Simulation summary

Formula  Case  Functional  Remark  Result
the reaction ZrCpCl3* + Al(CH3)2* → ZrCpCl2* + Al(CH3)2Cl* on Al-terminated D023-ZrAl3(110)  -  harmonic transition-state theory on RPBE//rev-vdW-DF2  the barrier may be too low, as DFT didn't follow the whole path  base-10 logarithm of the per-site forward rate constant in s⁻¹ at 200 °C and unit coverages 9.4; base-10 logarithm of the per-site forward rate constant in s⁻¹ at 300 °C and unit coverages 9.9; base-10 logarithm of the per-site forward rate constant in s⁻¹ at 400 °C and unit coverages 10.2; 300 °C reverse rate constant per site at unit coverages, log10(k/s⁻¹) 4.9
CHCCHCC adsorbed on Al/Co-terminated CoAl(110) precovered with 6.6 O per nm²  0.91 nm² cell  optB88-vdW//rev-vdW-DF2  the same calculation in rev-vdW-DF2 missed its lab check on clean surfaces; the layer rearranges into a higher form than its reference, and a lower one may exist  formation energy referenced to gas-phase CH<sub>4</sub> and H<sub>2</sub> 7.00 eV; adsorption energy relative to that on the clean surface (positive = destabilized) 0.90 eV